crystal & system & functional & remark & result \\
\hline
C on Sn's site in free-standing monolayer 1T-SnS2 & - & rev-vdW-DF2 & a further charge may be stable & most stable charge with Fermi level in mid gap 0.00 e \\
O vacancy near the interface of a SiO2 layer on the polar faces of GaN & interface 2, GaN (000-1) (N face)/amorphous SiO2, d = 4.1 Å into the SiO2, site bonded to 2 Si atoms & HSE06 & one site in one model & net spin moment (charge state +1) 1 μB; shortest distance across the vacancy, Si-Si (charge state +1) 2.74 Å; largest Hirshfeld spin of one atom, on Si (charge state +1) 0.30 μB \\
a-InGaZnO (In:Ga:Zn = 1:3:2) & O atom (bonded to 1 In and 2 Ga; 3.24 Å from the defect) at an O vacancy (charge 0; the missing O was bonded to 2 In and 1 Ga; nearest metals In at 1.6 Å, Ga at 1.9 Å, In at 2.0 Å, Ga at 3.2 Å and Ga at 3.2 Å) & LAK on r2SCAN geometries & such values missed their lab check; a learned potential made the glass & quadrupole coupling C_Q of ¹⁷O 5.06 MHz \\
reaction FeO2(g) + e⁻ → FeO⁺(g) + O⁻(g) + e⁻ & - & B2GP-PLYP-D3(BJ)//ωB97X-D3(BJ) & not checked against measurements; a ground state's spin is unsure & thermochemical threshold energy at 0 K 10.78 eV \\
originally adsorbate-free bixbyite In2O3(111) following oxygen-to-fluorine exchange (6.8 O removed per nm², 2 F added per O removed) & removal of one surface atom as InF3(g), surface area of 1.78 nm² per cell & rev-vdW-DF2//r2SCAN+rVV10 & not checked against measurements; a rebuilt layer, which a real surface needn't reach; an upper bound & removal energy (at the easiest site found, with any ligands taken from the surface) 4.73 eV \\
amorphous InGaZnO4 (a-InGaZnO4) & O atom (of a hydroxyl; neighbours Zn at 2.02 Å (which has 5 O), Zn at 2.06 Å (5 O), In at 2.22 Å (6 O); H at 0.973 Å; 0.97 Å from the defect) at interstitial H (charge -1; as a hydroxyl; nearest metals Zn at 2.4 Å, Zn at 2.5 Å, Ga at 2.5 Å, Ga at 2.5 Å and In at 2.8 Å) & LAK ΔSCF on r2SCAN geometries & a learned potential made the glass; metals trap two of the electrons, and in HSE06 such forms are almost never as stable as charge +1; without the cell's charged background, about 0.2 eV higher per unit of positive charge & core-level O 1s binding-energy shift (relative to its element's mean in the defect-free film) 1.14 eV \\
a shorted capacitor of tetragonal (P4mm) BaTiO3 (001) between Rh(001) electrodes & 16 cation planes thick, ending in TiO2 below and BaO above, fcc Rh strained to fit the film, abrupt single-domain model, polarized toward the top interface, reached by spontaneous reversal from the opposite polarity & LDA on r2SCAN+rVV10 geometries & not checked against measurements & out-of-plane electric field in the film (negative if it opposes the polarization) 0.8 MV/cm \\
atomic zinc adsorbed as a layer on Ru(0001) & in-plane cell area 1.02 nm² & harmonic free energies on r2SCAN+rVV10//rev-vdW-DF2 & not checked against measurements; rough, and ignores reactions; a lower bound, as no denser layer was counted & equilibrium coverage (200 °C, under 10 Pa of Zn) 15.7 per nm²; equilibrium coverage (300 °C, under 10 Pa of Zn) 15.7 per nm²; equilibrium coverage (400 °C, under 10 Pa of Zn) 15.7 per nm² \\
antipolar Pbca phase of ZrO2 with 6.25% Ti substitution on the cation sublattice & fully relaxed, single Zr30Ti2O64 SQS & HSE06 on r2SCAN+rVV10 geometries & not checked against measurements & highest filled level relative to the polar Pca21 phase's (aligned at the anions) -0.11 eV; lowest empty level relative to the polar Pca21 phase's (aligned at the anions) -0.14 eV \\
amorphous Ga2O3 (a-Ga2O3) & O atom (bonded to 3 Ga; 2.97 Å from the defect) at an O vacancy holding one H (charge -1; as H on metal; the missing O was bonded to 3 Ga; nearest metals Ga at 1.6 Å, Ga at 1.6 Å, Ga at 2.1 Å, Ga at 3.3 Å and Ga at 3.4 Å) & r2SCAN & such values missed their lab check; a learned potential made the glass; metals trap two of the electrons, and in HSE06 such forms are almost never as stable as charge +1 & quadrupole coupling C_Q of ¹⁷O 5.71 MHz; field-gradient asymmetry η 0.65 \\
hydroxylated α-Al2O3(0001), with 15.3 bridging OH per nm² & N atom (in C10H24MoN3; bonded to C and Mo; accepting an H bond from O; one of 2 alike) of the adsorbed product of the step O-H* + Mo(NtBu)2(NMe2)2 → O-Mo(NtBu)2(NMe2)* + HNMe2, coverage 0.73 per nm² & HSE06 ΔSCF on r2SCAN+rVV10 geometries & its lab check passed, but had no case like this; the product may have lower forms & core-level N 1s binding energy (from the vacuum level of the adsorbate-free surface, calibrated to one measured line) 401.69 eV \\
I atom transfer from adsorbed AlClI to the Al-terminated Al3Ta(110) surface, leaving AlCl* & - & rev-vdW-DF2 & - & Al-I distance in the transition state (breaking bond) 5.05 Å; magnitude of the transition state's imaginary frequency (rigid slab) 18 cm-1; net Bader charge on the adsorbate in the transition state -0.64 e; zero-point correction to the forward barrier -0.01 eV \\